Calculated properties

- Mn at the Σ3 (112)[1$\bar{1}$0] symmetric tilt grain boundary of bcc Mo, one solute atom per 0.73 nm²: r²SCAN (remark: only its sign was checked against measurements) Rice-Wang change in the work of separation per solute atom (negative if embrittling) (solute at its most stable site on either fracture surface) -0.62 eV, change in the work of separation per area (solute at its most stable site on either fracture surface) -0.14 J/m²
- tellurium impurity at the CSL Σ9 (221)[1$\bar{1}$0] symmetric tilt boundary in fcc copper, one solute atom per 0.77 nm²: r²SCAN (remark: only its sign was checked against measurements) Rice-Wang change in the work of separation per solute atom (negative if embrittling) (solute at its most stable site on either fracture surface) -2.65 eV, change in the work of separation per area (solute at its most stable site on either fracture surface) -0.55 J/m²
- Cl atom at the [1$\bar{2}$10]-axis symmetric tilt grain boundary on the (10$\bar{1}$2) plane of hcp Ru, one solute atom per 0.69 nm²: RPBE (remark: only its sign in r2SCAN was checked against measurements) Rice-Wang change in the work of separation per solute atom (negative if embrittling) (solute left where the cleavage finds it) -4.25 eV
- Mn segregated at the Σ5 (310)[001] symmetric tilt grain boundary in fcc Rh, one solute atom per 0.91 nm²: r²SCAN (remark: only its sign was checked against measurements) Rice-Wang change in the work of separation per solute atom (negative if embrittling) (solute left where the cleavage finds it) -0.12 eV, change in the work of separation per area (solute left where the cleavage finds it) -0.02 J/m²
- C at the coincidence interface between Ir(111) and bilayer graphene, one solute atom per 0.83 nm², matched at 13:16 surface cells, rotated by 13.9°, graphene strained by -0.5% and -0.5%: RPBE+D4 (remark: the same calculation in r2SCAN missed its lab check; an idealized interface, with no sites tried inside the graphene) Rice-Wang change in the work of separation per solute atom (negative if embrittling) (solute on the graphene fracture surface) 6.03 eV
- As on the Si sublattice at the coincidence-site interface of B20 CoSi(001) and O-terminated α-quartz SiO$_{2}$(0001), one solute atom per 1.54 nm², matched at 8:7 surface cells, rotated by 0°, SiO2 strained by 2.9% and 1.8%: r²SCAN (remark: this method missed its lab check; an idealized interface, with no sites tried inside the SiO2; the partner has distorted; the host has moments that may be an artifact; the interface was relaxed in a higher electronic state; the conductor would break within itself first; the fracture surfaces are metastable; the bare oxygen-rich face may have a lower form) Rice-Wang change in the work of separation per solute atom (negative if embrittling) (solute on the CoSi fracture surface) -1.13 eV, change in the work of separation per area (solute on the CoSi fracture surface) -0.12 J/m²
- Cu segregated at the Σ5 (310)[001] symmetric tilt grain boundary in fcc Ir, one solute atom per 0.94 nm²: GGA-PBEsol (remark: only its sign in r2SCAN was checked against measurements) Rice-Wang change in the work of separation per solute atom (negative if embrittling) (solute at its most stable site on either fracture surface) -1.07 eV
- interstitial C at the coincidence interface of C54 TiSi2(001) with two sheets of graphene, one solute atom per 0.59 nm², matched at 1:4 surface cells, rotated by 0.1°, graphene strained by -2.8% and -3.4%, with a the shortest axis and c the longest: RPBE+D4 (remark: the same calculation in r2SCAN missed its lab check; an idealized interface, with no sites tried inside the graphene) Rice-Wang change in the work of separation per solute atom (negative if embrittling) (solute on the graphene fracture surface) 5.69 eV
- Cl at the coincidence interface between Rh(111) and bilayer graphene, one solute atom per 0.81 nm², matched at 13:16 surface cells, rotated by 13.9°, graphene strained by -1.6% and -1.6%: RPBE+D4 (remark: the same calculation in r2SCAN missed its lab check; an idealized interface, with no sites tried inside the graphene) Rice-Wang change in the work of separation per solute atom (negative if embrittling) (solute on the Rh fracture surface) -2.26 eV
- Ru substituting for Al at the Σ3 (111)[1-10] symmetric tilt grain boundary in CsCl-type IrAl, one solute atom per 0.62 nm²: RPBE (remark: not checked against measurements; the fracture surfaces are metastable) Rice-Wang change in the work of separation per solute atom (negative if embrittling) (solute at its most stable site on either fracture surface) 0.13 eV
- interfacial Th in the Ir(111)/N-TaN(0001) coincidence interface (N-terminated TaN, WC structure type), one solute atom per 1.02 nm², matched at 16:13 surface cells, rotated by 13.9°, TaN strained by 2.7% and 2.7%: RPBE (remark: the same calculation in r2SCAN missed its lab check; an idealized interface, with no sites tried inside the TaN; the fracture surfaces are metastable) Rice-Wang change in the work of separation per solute atom (negative if embrittling) (solute on the TaN fracture surface) -0.20 eV
- Σ3 (112)[1$\bar{1}$0] symmetric tilt CSL boundary in CsCl-type NiAl with Al substituted by Si, one solute atom per 0.80 nm²: GGA-PBEsol (remark: not checked against measurements) Rice-Wang change in the work of separation per solute atom (negative if embrittling) (solute at its most stable site on either fracture surface) -0.25 eV
- Cl substituting for Al at the non-ground-state (metastable) Σ5 (310)[001] symmetric tilt boundary in θ-CuAl₂, 0.91 nm² per solute atom: GGA-PBEsol (remark: not checked against measurements; a lower structure may exist) Rice-Wang change in the work of separation per solute atom (negative if embrittling) (solute left where the cleavage finds it) -1.18 eV
- Zr segregant at the Al-terminated Mo(110)/α-Al$_{2}$O$_{3}$(0001) coincidence interface, one solute atom per 0.77 nm², matched at 11:4 surface cells, rotated by 7.1°, Al2O3 strained by 2.4% and -3.9%: RPBE (remark: the same calculation in r2SCAN missed its lab check; an idealized interface, with no sites tried inside the Al2O3; the cell's two interfaces act on each other across the thin layer) Rice-Wang change in the work of separation per solute atom (negative if embrittling) (solute on the Mo fracture surface) 0.94 eV
- interstitial F at the Σ5 (310)[001] symmetric tilt grain boundary in RuAl with the CsCl structure, one solute atom per 0.84 nm²: r²SCAN (remark: not checked against measurements) Rice-Wang change in the work of separation per solute atom (negative if embrittling) (solute left where the cleavage finds it) -2.73 eV, change in the work of separation per area (solute left where the cleavage finds it) -0.52 J/m², free-surface segregation energy from an interstitial site in bulk RuAl (negative if bound) (solute left where the cleavage finds it) -5.37 eV
- ruthenium at the coincidence interface joining Cu(111) to bcc Ta(110), one solute atom per 0.78 nm², matched at 14:10 surface cells, rotated by 10.2°, Ta strained by 3.1% and -2.7%: r²SCAN (remark: this method missed its lab check; an idealized interface, with no sites tried inside the Ta; the conductor would break within itself first) Rice-Wang change in the work of separation per solute atom (negative if embrittling) (solute on the Cu fracture surface) 1.36 eV, change in the work of separation per area (solute on the Cu fracture surface) 0.28 J/m²
- Al at the coincidence interface of Ru(0001) with β-Si3N4(0001), one solute atom per 1.58 nm², matched at 25:3 surface cells, rotated by 30°, Si3N4 strained by 2.6% and 2.6%: r²SCAN (remark: this method missed its lab check; an idealized interface, with no sites tried inside the Si3N4; may not be fully relaxed) Rice-Wang change in the work of separation per solute atom (negative if embrittling) (solute on the Ru fracture surface) -0.18 eV, change in the work of separation per area (solute on the Ru fracture surface) -0.02 J/m²
- interstitially dissolved O at the (101) twin boundary in NiSi of MnP type, one solute atom per 1.01 nm²: RPBE (remark: not checked against measurements; the fracture surfaces are metastable) Rice-Wang change in the work of separation per solute atom (negative if embrittling) (solute left where the cleavage finds it) -1.65 eV
- sulfur at the coincidence-lattice interface between the (111) face of Ir and the (001) face of TiN, one solute atom per 1.02 nm², matched at 16:11 surface cells, rotated by 4.3°, TiN strained by 3.6% and 0.3%: RPBE (remark: the same calculation in r2SCAN missed its lab check; an idealized interface, with no sites tried inside the TiN) Rice-Wang change in the work of separation per solute atom (negative if embrittling) (solute on the TiN fracture surface) -1.79 eV
- Si at the Ru/TiN coincidence phase boundary, (0001) plane of Ru against the Ti-terminated (111) plane of TiN, one solute atom per 1.01 nm², matched at 16:13 surface cells, rotated by 13.9°, TiN strained by 0.3% and 0.3%: RPBE (remark: the same calculation in r2SCAN missed its lab check; an idealized interface, with no sites tried inside the TiN; the conductor would break within itself first) Rice-Wang change in the work of separation per solute atom (negative if embrittling) (solute on the TiN fracture surface) 0.57 eV
- Cl substituting for Si at the coincidence interface of tetragonal MoSi2(110) with Ti(0001), one solute atom per 0.71 nm², matched at 4:9 surface cells, rotated by 0.1°, Ti strained by 2.8% and 2.5%: RPBE (remark: the same calculation in r2SCAN missed its lab check; an idealized interface, with no sites tried inside the Ti; a lower structure may exist; a lower, rearranged form isn't counted; the conductor would break within itself first) Rice-Wang change in the work of separation per solute atom (negative if embrittling) (solute on the Ti fracture surface) -4.36 eV
- substitutional Cu on the Si sublattice at the (211) twin boundary in C11b WSi$_{2}$, one solute atom per 0.85 nm²: r²SCAN (remark: not checked against measurements) Rice-Wang change in the work of separation per solute atom (negative if embrittling) (solute at its most stable site on either fracture surface) 0.59 eV, change in the work of separation per area (solute at its most stable site on either fracture surface) 0.11 J/m², free-surface segregation energy from a substitutional site in bulk WSi2 (negative if bound) (solute at its most stable site on either fracture surface) -0.18 eV
- H at the coincidence interface of Mo(110) with TiN(001), one solute atom per 0.84 nm², matched at 12:10 surface cells, rotated by 26.2°, TiN strained by -1.9% and -4.1%: r²SCAN (remark: this method missed its lab check; an idealized interface, with no sites tried inside the TiN; the fracture surfaces are metastable) Rice-Wang change in the work of separation per solute atom (negative if embrittling) (solute on the Mo fracture surface) -0.67 eV, change in the work of separation per area (solute on the Mo fracture surface) -0.13 J/m²
- TiSi$_{2}$ (Strukturbericht C54), (113) twin boundary, Cl on Si site, one solute atom per 0.72 nm², with a the shortest axis and c the longest: GGA-PBEsol (remark: not checked against measurements; the fracture surfaces are metastable) Rice-Wang change in the work of separation per solute atom (negative if embrittling) (solute left where the cleavage finds it) -2.19 eV